First-principles data

| Compound | Space group | Theory | Result |
|---|---|---|---|
| lithiated spinel LiTiO$_2$ | - | DFT-r2SCAN | magnetization M 0.00 μ_B/atom |
| tetragonal Si$_2$BP | I$\bar{4}$2d, No. 122 | DFT-r2SCAN | lattice contribution to the thermal conductivity at room temperature, maximized over direction (Boltzmann equation, r2SCAN functional) 164.96 W/m-K |
| orthorhombic BaPtAs$_2$ | Cmcm, No. 63 | DFT-r2SCAN | magnetization M 0.00 μ_B/atom |
| CrB-type SrGe(010) slab | - | DFT-r2SCAN | WF 1.85 eV |